First-principles data

PBE+D3 predicts that the Al2NP (11-20) surface (R3m) (t_film = 5.2 Å) has an ionization energy of 5.22 eV.
HSE06 gives the (10-10) surface plane of mercury sulfide (HgS) (P6_3mc) (t_film = 3.7 Å) an ionization energy of 6.02 eV. When HgS (phase not stated) is measured, the ionisation energy is 5.9 eV (photoelectric threshold).
PBE gives the wurtzite silicon carbide (11-20) surface (H-terminated 7.7 Å slab) an ionization energy of 5.17 eV.
HSE06+D3(BJ) predicts that the (11-20) surface of wurtzite ZnSe (P63mc) (11.9 Å film) has an ionization energy of 6.38 eV. As measured, ZnSe (F-43m) has an ionisation energy of 6.76 eV.